Formula & Space group & Theory & E$_{f}$ [eV per atom] & measured \\
\hline
Cs$_{2}$PbSnBi$_{2}$ intermetallic & P2$_{1}$2$_{1}$2$_{1}$ & DFT (r2SCAN) & -0.38 & - \\
KC4 & Immm & r²SCAN+rVV10 & -0.03 & - \\
Mg3N2 & Pbcn & DFT (r2SCAN) & -0.84 & Mg3N2 (cubic, Ia-3): formation enthalpy -461 kJ/mol \\
calcium magnesium hydride Ca$_{2}$MgH$_{6}$ & P$\bar{3}$m1 & HSE06+D3 & -0.48 & - \\